Computed values

- CdZnTe2 (cadmium zinc telluride) [C2, #5], Ag on the Cd site (site 2 of 3), on 1 of 9 sublattice sites: PBEsol substitution energy 1.1 eV